Computed values

According to r2SCAN+U, the (20-21) nickel(II) oxide surface in P63/mmc (remark: may be polar) has a γ_surf of 1.78 J m-2.
According to DFT (PBEsol), the (101) LaTiN2 surface in P4/nmm has a γ_surf of 1.30 J m-2.
According to DFT (r2SCAN), the (401) Cu2V6O15 surface in C2/m has a γ_surf of 0.56 J m-2.
According to r2SCAN+rVV10, the (010) CdAlSbSe surface in Pca21 has a γ_surf of 0.36 J m-2.
According to DFT (r2SCAN), the (20-1) Zr2TiN2 surface in C2/m has a γ_surf of 1.70 J m-2.
According to r2SCAN+rVV10, the (001) InGaGeTe surface in Pmma has a γ_surf of 0.64 J m-2.
At the DFT (r2SCAN) level, the (210) LaCuO3 surface in Pm-3m shows a γ_surf of 1.43 J m-2.
At the DFT (r2SCAN) level, the (001) Na4CdOF4 surface in P4/nmm shows a γ_surf of 0.36 J m-2.
According to r2SCAN+rVV10, the (001) surface of CsBiMn4Te3 in Amm2 (remark: may be polar) has a γ_surf of 0.34 J m-2.
At the DFT (r2SCAN) level, the (20-21) CsZr3F13 surface in P-3m1 (remark: perhaps lowered by a distortion) shows a γ_surf of 0.26 J m-2.
At the DFT (r2SCAN) level, the (01-18) NaMgScTe3 surface in R3m shows a γ_surf of 0.37 J m-2.
At the r2SCAN+rVV10 level, the (213) MgGeBi2 surface in I-42d shows a γ_surf of 0.51 J m-2.
At the r2SCAN+rVV10 level, the (21-31) Rb2HfW3O12 surface in R-3m shows a γ_surf of 0.81 J m-2.
At the DFT (r2SCAN) level, the (210) K12Ga5Ge7H41 surface in Pm shows a γ_surf of 0.15 J m-2.
According to DFT (r2SCAN), the (001) NiPd2Se surface in Cmcm (without spin polarization) has a γ_surf of 0.55 J m-2.
According to DFT (r2SCAN), the (10-14) surface of Fe4Al2O9 in P-3c1 has a γ_surf of 1.52 J m-2.
At the r2SCAN+rVV10 level, the (6-2-45) AgCu3S8 surface in R-3 shows a γ_surf of 0.61 J m-2.
At the DFT (r2SCAN) level, the (01-12) ScNiBe2 surface in R-3m (without spin polarization) shows a γ_surf of 1.85 J m-2.
At the DFT (r2SCAN) level, the (311) gamma-germanium(IV) nitride surface in Fd-3m (remark: may be polar) shows a γ_surf of 2.21 J m-2.
According to DFT (r2SCAN), the (01-12) SnAt2 surface in P-3m1 has a γ_surf of 0.10 J m-2.
At the DFT (r2SCAN) level, the (10-10) Be4SiN4 surface in P63mc shows a γ_surf of 1.82 J m-2.
At the DFT (r2SCAN) level, the (013) CuZr2N3 surface in Immm shows a γ_surf of 1.10 J m-2.
At the DFT (r2SCAN) level, the (110) hafnium oxysulfide surface in P213 shows a γ_surf of 1.01 J m-2.
According to r2SCAN+U, the (010) NaCr2W2OF11 surface in C2 has a γ_surf of 0.85 J m-2.
According to DFT (r2SCAN), the (01-18) AlCrO2 surface in R-3m has a γ_surf of 1.78 J m-2.
At the r2SCAN+rVV10 level, the (210) NbMn2 surface in Fd-3m shows a γ_surf of 2.66 J m-2.
At the r2SCAN+U level, the (01-12) Ni2FeSbO6 surface in R3 (remark: may be polar) shows a γ_surf of 1.48 J m-2.
At the DFT (r2SCAN) level, the (10-11) InMo3F12 surface in R-3 (remark: may be polar) shows a γ_surf of 0.77 J m-2.
According to DFT (r2SCAN), the (010) surface of LaYO3 in Cm has a γ_surf of 1.19 J m-2.
According to DFT (r2SCAN), the (01-12) ZnWN2 surface in R3m (remark: may be polar) has a γ_surf of 2.09 J m-2.
At the r2SCAN+rVV10 level, the (100) naphthalene surface in P21/c shows a γ_surf of 0.12 J m-2.
At the DFT (LDA) level, the (210) rock salt thorium mononitride surface in Fm-3m shows a γ_surf of 1.85 J m-2.